hexagonal Ca6Sn2Ge (P-62m, #189), at T = 300 K by r2SCAN => lattice thermal conductivity 1.4 W/(m K), isotopically pure lattice thermal conductivity 1.4 W/(m K), lattice thermal conductivity in 100 nm grains 1.1 W/(m K), lattice thermal diffusivity 1.0 mm²/s, isochoric heat capacity 1.30 MJ/(m³ K), heat capacity weighted anharmonic linewidth percent of frequency 2.5
mcbirneyite (Cu3V2O8), at T = 600 K by r2SCAN => lattice thermal conductivity (a) 2.6 W/(m K), lattice thermal conductivity (b) 1.5 W/(m K), lattice thermal conductivity (c) 2.1 W/(m K)